wurtzite AlN [P63mc], C on N's site next to interstitial H, charge -1, spin 1/2, about Cs symmetry
functional: DD-PBE0 on HSE06 geometries
remark: this charge is never the stable one
net spin on all the Al atoms: 0.18 electrons
net spin on all the C atoms: 0.24 electrons
net spin on all the H atoms: 0.39 electrons
net spin on all the N atoms: 0.18 electrons

corundum (Al2O3), F_O-V_O complex, spin-1/2 center with charge 0 and roughly C1 symmetry
functional: r²SCAN on HSE06 geometries
net spin on all the Al atoms: 0.69 electrons
net spin on all the F atoms: 0.09 electrons
net spin on all the O atoms: 0.22 electrons